{"formula": "SiH2Cl2 adsorbed on Ru/Si-terminated CsCl-type RuSi(110) precovered with 14.4 Si per nm²", "case": "0.97 nm² cell", "xc": "rev-vdW-DF2", "Cl-Si bond length of the adsorbed species [Å]": 2.06, "Si-H bond length of the adsorbed species [Å]": 1.48}